Computed values

electron-impact cracking of As(OH)2 gas to As(OH)⁺ + OH + 2e⁻ was studied in CCSD(T)//ωB97X-D3(BJ) (remark: not checked against measurements), where its thermodynamic threshold energy at 0 K equals 11.93 eV.